Simulation summary

| Crystal | Space group | Functional | Result |
|---|---|---|---|
| FeNi6As | P4/mmm | r2SCAN | interband ε2 at 3 eV 12; interband ε2 at 5 eV 6.5 |
| Cr4IrV5 | No. 123 | r2SCAN | interband ε2 at 0.5 eV 73; interband ε2 at 0.75 eV 42; interband ε2 at 1 eV 31; interband ε2 at 1.25 eV 27; interband ε2 at 1.5 eV 25; interband ε2 at 2 eV 32 |
| GdAl3C3 | P63/mmc | r2SCAN | interband ε2 at 3 eV 5.7; interband ε2 at 5 eV 6.9 |
| Mn2As | P4/nmm | r2SCAN | interband ε2 at 3 eV 11; interband ε2 at 5 eV 8.6 |